ordered K0.5Na0.5TaO3 in Fm-3m, #225 by r2SCANh → formation enthalpy -2.91 eV atom⁻¹
Sr2Ga3Si in P-6m2 by r²SCAN → formation enthalpy -0.57 eV atom⁻¹
rock salt KH by r²SCAN → formation enthalpy -0.29 eV atom⁻¹; vs measured: formation enthalpy -57.7 kJ/mol (rock-salt, 298 K)
KMnBr2Cl2 in R-3 by GGA-PBE → formation enthalpy -1.19 eV atom⁻¹
MnBe4Zn in F-43m, #216 by r²SCAN → formation enthalpy -0.09 eV atom⁻¹
Hg9Te8 in P3m1, #156 by r²SCAN → formation enthalpy -0.14 eV atom⁻¹
Tl2MnI4 in Cmmm, #65 by r2SCAN+U+rVV10 → formation enthalpy -0.71 eV atom⁻¹
KRh2Ge2 in I4/mmm, #139 by r²SCAN → formation enthalpy -0.51 eV atom⁻¹
Li4Ir3SnC in P3, #143 by r²SCAN → formation enthalpy -0.19 eV atom⁻¹
Ba2Cu2MnO2Te2 in I4/mmm, #139 by r²SCAN → formation enthalpy -1.55 eV atom⁻¹
Cs6GaSb3 in P2_1/m, #11 by r2SCAN+rVV10 → formation enthalpy -0.63 eV atom⁻¹
Sb6O13 in Cm, #8 by r²SCAN → formation enthalpy -1.42 eV atom⁻¹; vs measured: Sb6O13 (Fd-3m): formation enthalpy -2805.8 kJ/mol (298 K)
Tm3O4Br in Cmcm by GGA-PBE → formation enthalpy -3.38 eV atom⁻¹
SbP6Se3 in P1, #1 by r2SCAN+D4 → formation enthalpy -0.04 eV atom⁻¹
Ni4O5 in I4/m, #87 by r2SCAN+U → formation enthalpy -1.00 eV atom⁻¹
CaLa2MnO6 in P2_1/c, #14 by GGA-PBE → formation enthalpy -2.87 eV atom⁻¹